Calculated properties

At the PBEsol on HSE06 geometries level, an interstitial carbon atom (C_{i}) in β-silicon nitride (charge 0, spin 1, about Cs symmetry, nucleus: Si with 3 N at 1.72 to 1.73 Å and 1 C at 1.86 Å, 2.55 Å from the atom with the most spin, mean of 2 alike) shows a ∫(ρ↑ − ρ↓) dV over the atom's Voronoi cell of 0.062 electrons.
At the r²SCAN on HSE06 geometries level, an iron substitutional on silicon (Fe_{Si}) in sinoite (disilicon dinitride oxide) (charge 0, spin 2, about C1 symmetry, nucleus: Si with 1 O at 1.62 Å and 3 N at 1.70 to 1.73 Å, 3.11 Å from the atom with the most spin) shows a ∫(ρ↑ − ρ↓) dV over the atom's Voronoi cell of 0.018 electrons.
At the PBEsol on HSE06 geometries level, the carbon-zinc pair (C_{i}–Zn_{Si}) in silicon-I (charge -1, spin 1/2, about C2v symmetry, nucleus: Si with 4 Si at 2.33 to 2.36 Å, 3.19 Å from the atom with the most spin, mean of 4 alike) (remark: a lower, rearranged state exists) shows a ∫(ρ↑ − ρ↓) dV over the atom's Voronoi cell of 0.029 electrons.
At the PBEsol on HSE06 geometries level, P on Si's site next to interstitial N in 4H-SiC (P63mc) (4H polytype, charge +1, spin 1/2, on the quasi-cubic site of Si, about C1 symmetry, nucleus: Si with 1 N at 1.72 Å and 3 C at 1.84 to 1.91 Å, 2.53 Å from the atom with the most spin, mean of 2 alike) shows a ∫(ρ↑ − ρ↓) dV over the atom's Voronoi cell of 0.026 electrons.
According to DD-PBE0 on HSE06 geometries, P on Ge's site next to a vacancy of Si in zinc-blende SiGe (F-43m) (an ordered alloy, charge -1, spin 1, about C3v symmetry, nucleus: Ge with 4 Si at 2.40 to 2.42 Å, 4.12 Å from the atom with the most spin, mean of 6 alike) (remark: the ground state is unsure) has a ∫(ρ↑ − ρ↓) dV over the atom's Voronoi cell of 0.031 electrons.
According to PBEsol on HSE06 geometries, an interstitial nitrogen atom (N_{i}) in quartz (silica) (P3221) (charge -2, spin 1/2, about C1 symmetry, nucleus: Si with 4 O at 1.58 to 1.63 Å, 4.13 Å from the atom with the most spin) (remark: this charge is never the stable one) has a ∫(ρ↑ − ρ↓) dV over the atom's Voronoi cell of 0.000 electrons.
At the PBEsol on HSE06 geometries level, an interstitial lithium atom (Li_{i}) in m-hafnium oxide (charge 0, spin 1/2, about C1 symmetry, nucleus: Hf with 7 O at 2.05 to 2.23 Å, 3.3 Å from the atom with the most spin) (remark: this charge is never the stable one) shows a ∫(ρ↑ − ρ↓) dV over the atom's Voronoi cell of 0.038 electrons.
At the PBEsol on HSE06 geometries level, a copper substitutional on titanium (Cu_{Ti}) in rutile (titanium dioxide) (charge -2, spin 1/2, about C2h symmetry, nucleus: Ti with 6 O at 1.85 to 2.12 Å, 3.44 Å from the atom with the most spin, mean of 2 alike) shows a ∫(ρ↑ − ρ↓) dV over the atom's Voronoi cell of 0.014 electrons.
At the DD-PBE0 on HSE06 geometries level, a chromium substitutional on gallium (Cr_{Ga}) in monoclinic IGZO (InGaZnO4) (P2/m) (Ga and Zn ordered in rows, charge +1, spin 1, about Cs symmetry, nucleus: Cr with 5 O at 1.75 to 2.09 Å, part of the defect and with the most spin) shows a ∫(ρ↑ − ρ↓) dV over the atom's Voronoi cell of 1.944 electrons.
At the PBEsol on HSE06 geometries level, nitrogen on the aluminum site (N_{Al}) in wurtzite aluminum nitride (P63mc) (charge +1, spin 1/2, about Cs symmetry, nucleus: Al with 4 N at 1.86 to 2.11 Å, 3.12 Å from the atom with the most spin) shows a ∫(ρ↑ − ρ↓) dV over the atom's Voronoi cell of 0.018 electrons.
At the HSE06 level, a zirconium–oxygen divacancy (v_{Zr}–v_{O}) in m-zirconia (charge -3, spin 1/2, on the O site with 3 Zr at a mean 2.09 Å, about C1 symmetry, nucleus: Zr with 6 O at 2.04 to 2.26 Å, with the most spin) shows a ∫(ρ↑ − ρ↓) dV over the atom's Voronoi cell of 0.402 electrons, a s-orbital spin population in the atom's PAW sphere of 0.038 electrons, a spin-up minus spin-down p occupation in the atom's PAW sphere of 0.007 electrons, a d contribution to the site's PAW-sphere spin magnetisation of 0.189 electrons and a f-electron spin density integrated over the atomic PAW sphere of 0.001 electrons.